Computed values

Q: What does DD-PBE0 on HSE06 geometries give for a pair made of vanadium substituting for Si and Mg substituting for Si in 4H-carborundum (4H polytype, charge +1, spin 1, on the hexagonal site of Si and the quasi-cubic site of Si, about Cs symmetry, nucleus: Si with 4 C at 1.86 to 1.89 Å, 1.86 Å from the atom with the most spin, mean of 2 alike)?
A: The atomic spin population (Voronoi partitioning) is 0.009 electrons.